Q: What does GGA-PBEsol give for BaAg2SbAs [No. 107] (3/3 superlattice)?
A: The V/N is 24.5 Å^3/atom.

Task: estimate the GGA-PBEsol result for HfZrNi2Si2Ge2 [No. 25] (1/1 superlattice).
Answer: V/N 15.2 Å^3/atom

Q: What does r2SCAN meta-GGA give for TaWAs2 [Pmc21] (1 + 1 superlattice)?
A: The V/N is 17.1 Å^3/atom.

Q: What does GGA-PBEsol give for Zr3AlB [Pm-3m]?
A: The V/N is 19.1 Å^3/atom.

Task: estimate the HSE06 hybrid DFT result for CaPbP2 [No. 122].
Answer: V/N 29.7 Å^3/atom

Q: What does GGA-PBEsol give for Cs5KSb2 [No. 187]?
A: The V/N is 50.9 Å^3/atom.

Task: estimate the HSE06 hybrid DFT result for MgGeSbAs [No. 81] (2/2 superlattice).
Answer: V/N 27.7 Å^3/atom

Q: What does vdW-DF3-opt1 give for AuAg [No. 166]?
A: The V/N is 17.0 Å^3/atom.